- K<sub>3</sub>NaO in Pm-3m: r²SCAN+rVV10 density 1.55 g/cm³, energy above competing phases 187 meV/atom, cohesive energy 1.94 eV/atom, states at Fermi level 0.04 per eV per atom
- HoScO<sub>3</sub> in Pnma: r²SCAN density 7.08 g/cm³, energy above competing phases 21 meV/atom
- Cs<sub>2</sub>ZnBr<sub>4</sub> in Pnma: r²SCAN+rVV10 density 4.20 g/cm³, energy above competing phases -18 meV/atom, cohesive energy 2.99 eV/atom
- KMgSiP<sub>2</sub> in C2/m: r²SCAN+rVV10 density 2.26 g/cm³, energy above competing phases 25 meV/atom, cohesive energy 3.52 eV/atom
- LiNi<sub>2</sub>VO<sub>4</sub> in Cmmm: r²SCAN+U density 5.46 g/cm³, energy above competing phases 31 meV/atom
- Ti<sub>2</sub>CuH<sub>2</sub> in I4/mmm: r²SCAN density 5.33 g/cm³, energy above competing phases 55 meV/atom, states at Fermi level 0.62 per eV per atom
- NiGeS in R3: r²SCAN density 6.11 g/cm³, energy above competing phases 12 meV/atom, cohesive energy 4.23 eV/atom
- Lu2Ir2Be in Immm: PBEsol density 14.20 g/cm³, states at Fermi level 0.37 per eV per atom
- SiAsH in P3m1: PBEsol density 2.96 g/cm³
- LiPd in R-3m: r²SCAN density 6.86 g/cm³, energy above competing phases -44 meV/atom, cohesive energy 3.25 eV/atom, states at Fermi level 0.27 per eV per atom
- Sr<sub>2</sub>ZnGaS in R3m: r²SCAN density 4.29 g/cm³, energy above competing phases 47 meV/atom, cohesive energy 3.37 eV/atom, states at Fermi level 0.40 per eV per atom
- PaRuGa<sub>2</sub> in Cmcm: PBE density 10.58 g/cm³, energy above competing phases -3 meV/atom, cohesive energy 5.26 eV/atom, states at Fermi level 0.79 per eV per atom
- ZnAlAsTe in R3m: r²SCAN+rVV10 density 4.85 g/cm³, cohesive energy 3.27 eV/atom
- SrZnSb<sub>2</sub> in P4/nmm: r²SCAN+rVV10 density 6.00 g/cm³, energy above competing phases -10 meV/atom, cohesive energy 2.99 eV/atom, states at Fermi level 0.13 per eV per atom
- BaRh<sub>2</sub>P<sub>2</sub> in I4/mmm: r²SCAN density 6.78 g/cm³, cohesive energy 5.04 eV/atom, states at Fermi level 0.648 per eV per atom
- Cs2SSeTe in Cc, No. 9: r²SCAN+rVV10 density 4.52 g/cm³, energy above competing phases 3 meV/atom, cohesive energy 3.01 eV/atom
- Ba(IO<sub>3</sub>)<sub>2</sub> in Cm: optB86b-vdW density 4.73 g/cm³ [experimental value: Ba(IO3)2 (C2/c): density 5.23 g/cm³ (293 K)]
- LuCuSn in P6<sub>3</sub>mc: r²SCAN density 9.65 g/cm³, energy above competing phases 13 meV/atom, states at Fermi level 0.12 per eV per atom
- Tl2CaS2 in P-3m1: r²SCAN density 5.97 g/cm³, energy above competing phases 4 meV/atom
- SbPSO<sub>7</sub> in P1: r²SCAN density 3.43 g/cm³, cohesive energy 4.57 eV/atom
- TlPbSF in R3m: r²SCAN+rVV10 density 8.17 g/cm³, energy above competing phases 44 meV/atom, cohesive energy 3.61 eV/atom
- Ca<sub>2</sub>Pd in I4/mmm: PBEsol density 3.78 g/cm³, states at Fermi level 0.58 per eV per atom
- BaTaO<sub>2</sub>N in Pmc2<sub>1</sub>: PBEsol density 8.79 g/cm³
- Hg<sub>2</sub>Sn<sub>3</sub>S<sub>8</sub> in R-3m: r²SCAN+rVV10 density 5.56 g/cm³, energy above competing phases 49 meV/atom, cohesive energy 3.19 eV/atom